Computed values

When Y₄ZnS₂ in No. 63 is calculated with r2SCAN meta-GGA, the mean atomic volume is 24.2 A^3/atom.